Simulation summary

Q: What does transition-state theory on optB88-vdW//r²SCAN+rVV10 (no better than guessing on published processes) give for the initial uptake of tricarbonyl(2,3-dimethylbutadiene)ruthenium with no inhibitor on bare Ru(0001) versus hydroxylated monoclinic HfO2(-111), with 2.3 terminal OH and 2.3 bridging OH per nm² (precursor at 10 Pa) (remark: r2SCAN+rVV10 missed its lab check on sticking probabilities; first steps on ideal surfaces, not a film's selectivity; the limits are for a further step that takes 1 s or no time; this approach missed its lab check on selectivity; uptake on Ru(0001) may be too high)?
A: The lower limit of log10 of the uptake rate on Ru(0001) over that on crystalline HfO2 (150 °C) is 4.6, the lower limit of log10 of the uptake rate on Ru(0001) over that on crystalline HfO2 (250 °C) is 5.1, the lower limit of log10 of the uptake rate on Ru(0001) over that on crystalline HfO2 (350 °C) is 5.4, the upper limit of log10 of the uptake rate on Ru(0001) over that on crystalline HfO2 (150 °C) is 10.6, the upper limit of log10 of the uptake rate on Ru(0001) over that on crystalline HfO2 (250 °C) is 9.6 and the upper limit of log10 of the uptake rate on Ru(0001) over that on crystalline HfO2 (350 °C) is 8.9.